First-principles data

With r2SCAN+rVV10, we obtain for Cd7S2Se3Te2 (R3m) a calculated direct band gap of 0.341 eV.

Calculations on ordered Mg0.5Zn0.5S (P3m1) (+3% [1-100] uniaxial strain, lateral dimensions fixed) with hybrid DFT (HSE06) yield a calculated direct band gap of 3.468 eV.

With DFT-LDA, we obtain for wurtzite GaAs (P63mc) a calculated direct band gap of 0.499 eV. Experiment gives GaAs (sphalerite, F-43m) a band gap of 1.42 eV (298 K).

Calculations on Ba4Ge3O10 (I4/mmm) (-0.75% uniaxial strain parallel to [110]) with SCAN yield a calculated direct band gap of 1.281 eV.